Simulation summary

compound	system	functional	remark	result
MgCp2 adsorbed on fluorinated α-Al2O3(0001), with 15.3 bridging F per nm²	undissociated, 0.73 molecules/nm²	r²SCAN+rVV10	-	adsorbate net charge from Bader analysis 0.02 e; adsorption-induced change in vacuum level, ΔE_vac 0.01 eV
RhCl(PF3) on Rh(111) with 2.0 preadsorbed CN per nm²	surface cell area 1.01 nm²	rev-vdW-DF2	-	q_ads (Bader) 0.24 e; work function shift upon adsorption -0.27 eV; harmonic ν_max of the adsorbate 850 1/cm
CH3C adsorbed on Si-terminated IrSi(011) (axes b < a < c)	-	rev-vdW-DF2	-	q_ads (Bader) -0.09 e; work function shift on adsorption at 1 adsorbate per 1.57 nm² -0.41 eV; harmonic ν_max of the adsorbate 3011 1/cm
Mo(C6H6)2/a-SiO2 with 4.1 surface OH groups per nm²	undissociated, 0.69 molecules/nm²	r²SCAN+rVV10	one small patch, and a learned potential made the glass; the surface is metastable, as it has a lower form	adsorbate net charge from Bader analysis 0.11 e; adsorption-induced change in vacuum level, ΔE_vac -0.33 eV
atomic H adsorbed on Mo(110) precovered with 8.9 Cl per nm²	1.12 nm² cell	rev-vdW-DF2	the layer rearranges into a higher form than its reference, and a lower one may exist	q_ads (Bader) -0.40 e; work function shift upon adsorption -0.02 eV; harmonic ν_max of the adsorbate 1298 1/cm
CCHCHCCCH2CH2CO/Ru(0001)	-	rev-vdW-DF2	-	q_ads (Bader) -1.52 e; work function shift on adsorption at 1 adsorbate per 1.02 nm² -0.97 eV; harmonic ν_max of the adsorbate 3060 1/cm
IrH adsorbed on Al/Ir-terminated IrAl(110)	-	rev-vdW-DF2	-	q_ads (Bader) -1.09 e; work function shift on adsorption at 1 adsorbate per 1.02 nm² 0.12 eV; harmonic ν_max of the adsorbate 2047 1/cm
CH3N(CH3)CH2CN(CH3)CH3 on Al/Ni-terminated NiAl(110)	-	rev-vdW-DF2	-	q_ads (Bader) -1.21 e; work function shift on adsorption at 1 adsorbate per 0.94 nm² -1.60 eV; harmonic ν_max of the adsorbate 3035 1/cm
NHN/W(110)	-	rev-vdW-DF2	-	q_ads (Bader) -1.36 e; work function shift on adsorption at 1 adsorbate per 1.14 nm² -0.29 eV; harmonic ν_max of the adsorbate 3347 1/cm
HCl/monolayer WS2, freestanding	undissociated, 0.72 molecules/nm²	r²SCAN+rVV10	-	adsorbate net charge from Bader analysis -0.02 e; adsorption-induced change in vacuum level, ΔE_vac 0.27 eV
HF on clean Pt(111)	undissociated, 0.94 molecules/nm²	r²SCAN+rVV10	-	adsorbate net charge from Bader analysis -0.05 e; Δφ upon adsorption 0.37 eV
CF3COOH adsorbed on the clean Cu2O(111) surface	undissociated, 0.81 molecules/nm²	r²SCAN+rVV10	at best metastable, as a reacted form is lower in r2SCAN+rVV10	adsorbate net charge from Bader analysis -0.05 e; adsorption-induced change in vacuum level, ΔE_vac -0.57 eV